Calculated properties

montroydite (mercuric oxide) (space group Pnma, No. 62), -2.4% strain along [010], no Poisson relaxation | optB88-vdW (remark: doubtful) | reciprocal of the direction-averaged inverse hole effective mass 1.254 m_0
tetragonal bismuth antimonate (space group I4₁/amd, No. 141) | GGA-PBEsol | reciprocal of the direction-averaged inverse hole effective mass 0.700 m_0 | polycrystalline shear modulus in the Voigt-Reuss-Hill approximation 34.40 GPa | polycrystalline Young's modulus (Hill) 93.89 GPa | C11 188.5 GPa | C12 47.17 GPa
monoclinic tin disulfide (space group P2₁/c, No. 14) | GGA-PBEsol | reciprocal of the direction-averaged inverse hole effective mass 0.606 m_0
BaPbMnO4 (space group I4mm) | r²SCAN | reciprocal of the direction-averaged inverse hole effective mass 0.796 m_0
orthorhombic yttrium tantalate (space group Cmc2₁, No. 36), in the unit cell of BiTaO₄ | BEEF-vdW (remark: doubtful) | reciprocal of the direction-averaged inverse hole effective mass 3.196 m_0
orthorhombic Al₂STe₂ (space group Imm2, No. 44) | LDA | reciprocal of the direction-averaged inverse hole effective mass 0.467 m_0
rhombohedral COTe (space group R3m, No. 160) | PBEsol+D3(BJ) | reciprocal of the direction-averaged inverse hole effective mass 1.883 m_0
rhombohedral La₂NiZrO₆ (space group R3̄, No. 148) | r²SCAN (remark: not the ground state; doubtful) | reciprocal of the direction-averaged inverse hole effective mass 1.002 m_0
orthorhombic Sc₃Ga₂Al₃P₈ (space group Cmm2, No. 35) | GGA-PBEsol (remark: doubtful) | reciprocal of the direction-averaged inverse hole effective mass 1.191 m_0
tetragonal LiAgAlInS₄ (space group I4̄, No. 82), +0.75% shear, axes [001] and [100] | GGA-PBEsol (remark: doubtful) | reciprocal of the direction-averaged inverse hole effective mass 0.807 m_0
monoclinic Cs₂Pb₂STe₂ (space group C2/m, No. 12) | GGA-PBEsol | reciprocal of the direction-averaged inverse hole effective mass 1.109 m_0
Cs2Mg2KTlTe4 (space group Cm), +4.5% shear strain between [100] and [010] | N12 | reciprocal of the direction-averaged inverse hole effective mass 0.757 m_0
orthorhombic beryllium silicon nitride (space group Pna2₁, No. 33), (001) plane strained biaxially by -1.5% | r²SCAN | reciprocal of the direction-averaged inverse hole effective mass 0.945 m_0 | strain energy Es 7.736 meV/atom | average in-plane stress (σxx + σyy)/2 (tensile > 0) -9.723 GPa
monoclinic dibarium trisilicate (space group P2₁, No. 4), (001) plane strained biaxially by -1.5% | HSEsol+SOC (remark: doubtful) | reciprocal of the direction-averaged inverse hole effective mass 4.962 m_0
trigonal Zr₃Pt₂NiGe₃ (space group P3m1, No. 156), (112̄0) plane strained biaxially by -1% | r2SCAN+SOC | reciprocal of the direction-averaged inverse hole effective mass 0.467 m_0 | strain energy Es 3.240 meV/atom | average in-plane stress (σxx + σyy)/2 (tensile > 0) -2.827 GPa
C6Br6 (space group P21/c) | r2SCAN+D4 (remark: doubtful) | reciprocal of the direction-averaged inverse hole effective mass 1.582 m_0
orthorhombic MgMn₃SeTe₃ (space group Amm2, No. 38) | GAM (remark: not the ground state) | reciprocal of the direction-averaged inverse hole effective mass 0.261 m_0 | largest atomic spin magnetic moment 4.498 μB
trigonal GaPbIO₆ (space group P312, No. 149) | TASK | reciprocal of the direction-averaged inverse hole effective mass 0.679 m_0
tetragonal ordered CdS₀.₅Se₀.₂₅Te₀.₂₅ (space group P4̄m2, No. 115) | HLE17 (remark: doubtful) | reciprocal of the direction-averaged inverse hole effective mass 0.739 m_0
CB4Cl6O (space group R3m), at 1.5 GPa | HSE06+D3 (remark: doubtful) | reciprocal of the direction-averaged inverse hole effective mass 6.851 m_0
wolframite indium tantalate, -2% uniaxial strain parallel to [100] | LAK (remark: doubtful) | reciprocal of the direction-averaged inverse hole effective mass 2.194 m_0
trigonal Sr₃Al₃Si₂SbO₁₄ (space group P321, No. 150) | LDA (remark: doubtful) | reciprocal of the direction-averaged inverse hole effective mass 4.661 m_0
wolframite-type indium niobate, (001) plane strained biaxially by +2% | r²SCAN | reciprocal of the direction-averaged inverse hole effective mass 2.018 m_0 | strain energy Es 7.874 meV/atom | average in-plane stress (σxx + σyy)/2 (tensile > 0) 5.327 GPa
C10H6Cl2N2S2 (space group P-1), at 3 GPa | SCAN+rVV10 | reciprocal of the direction-averaged inverse hole effective mass 3.474 m_0
triclinic ordered Sn₀.₂₅Si₀.₇₅SbS (space group P1, No. 1) | PBEsol+D3 (remark: doubtful: the gap is so narrow that the bands may be inverted) | reciprocal of the direction-averaged inverse hole effective mass 0.638 m_0
orthorhombic CH₄N₂Te (space group Pnma, No. 62) | PBEsol+D3 (remark: doubtful) | reciprocal of the direction-averaged inverse hole effective mass 2.700 m_0
monoclinic B₂S₂O₉ (space group C2, No. 5), (001) plane strained biaxially by +1% | LDA (remark: doubtful) | reciprocal of the direction-averaged inverse hole effective mass 2.992 m_0
trigonal zirconium molybdate (space group P3̄m1, No. 164), -1% uniaxial strain parallel to [112̄0] | r2SCAN+rVV10 (remark: doubtful) | reciprocal of the direction-averaged inverse hole effective mass 2.881 m_0
tetragonal ordered BiSb₂O₄Br₀.₅Cl₀.₅ (space group I4/mmm, No. 139) | rSCAN | reciprocal of the direction-averaged inverse hole effective mass 0.775 m_0
monoclinic CdSbO₂F (space group P2₁/m, No. 11) | LDA | reciprocal of the direction-averaged inverse hole effective mass 0.814 m_0
rhombohedral Ge₃Bi₂Te₆ (space group R3̄m, No. 166), +5.4% shear, axes [11̄00] and [0001] | LDA | reciprocal of the direction-averaged inverse hole effective mass 0.057 m_0 | strain energy Es 7.581 meV/atom | σ_shear 0.665 GPa
C5H13Cl3N2Cd (space group P21) | rVV10 (remark: doubtful) | reciprocal of the direction-averaged inverse hole effective mass 3.030 m_0